Computed values

Si junction formed by a 0.001 s drive-in at 1220 °C from a 35 nm layer with 2.35×10²⁰ cm⁻³ P into a background doping of 7×10¹⁷ cm⁻³ B by r²SCAN solubility by mass action in a pair-diffusion simulation => active dopant concentration at the surface 21.9 10¹⁹ cm⁻³
30 nm of Ge with 2×10¹⁹ cm⁻³ P on 1×10¹⁷ cm⁻³ Ga, after 10000 s at 600 °C by VASP (PBE) => active dopant concentration at the surface 1.98 10¹⁹ cm⁻³
30 nm of Ga-doped Ge (4×10²⁰ cm⁻³) on Sb-doped Ge (1×10¹⁶ cm⁻³) annealed at 780 °C for 6 s by VASP (PBE) => active dopant concentration at the surface 33.6 10¹⁹ cm⁻³